Simulation summary

Pb<sub>4</sub>Nb<sub>2</sub>O<sub>9</sub> (P-3m1, No. 164), under 4 GPa pressure; SCAN; volume 15.2 Å³/atom
B<sub>4</sub>N<sub>2</sub>AsP (P1, No. 1), -1% strain applied along the [001] axis; GGA-PBEsol; lattice constant a 3.284 Å; lattice constant b 5.074 Å; lattice constant c 5.452 Å; density 3.641 g/cm³; mean distance to the nearest neighbour 1.619 Å; shortest distance from P to its first shell of neighbours 1.890 Å
BaSr<sub>2</sub>Sn<sub>3</sub>O<sub>6</sub> (C2, No. 5), (001) biaxial strain, ε = -3.6%; DFT-LDA; energy relative to the unstrained cell 15.96 meV/atom; mean in-plane stress, positive in tension -5.050 GPa
cadmium(II) iodide, free-standing 2D crystal; GGA-PBE; electron effective mass 0.50 m_e